DFT results

Si0.5Ge0.5(100), with OH on each dimer's Si and H on its Ge, on alternate sides of the row versus amorphous SiO2 with 4.1 OH per nm², initial uptake of RuO4 with no inhibitor, precursor at 10 Pa by transition-state theory on optB88-vdW//r2SCAN+rVV10 (no better than guessing on published processes) (remark: r2SCAN+rVV10 missed its lab check on sticking probabilities; first steps on ideal surfaces, not a film's selectivity; one patch of a glass that a learned potential made; the limits are for a further step that takes 1 s or no time; the slab has a lower form; this approach missed its lab check on selectivity) → lower limit of log10 of the uptake rate on hydroxylated SiGe over that on SiO2 (150 °C) 10.1, lower limit of log10 of the uptake rate on hydroxylated SiGe over that on SiO2 (250 °C) 9.0, lower limit of log10 of the uptake rate on hydroxylated SiGe over that on SiO2 (350 °C) 8.2, upper limit of log10 of the uptake rate on hydroxylated SiGe over that on SiO2 (150 °C) 22.2, upper limit of log10 of the uptake rate on hydroxylated SiGe over that on SiO2 (250 °C) 21.1, upper limit of log10 of the uptake rate on hydroxylated SiGe over that on SiO2 (350 °C) 20.2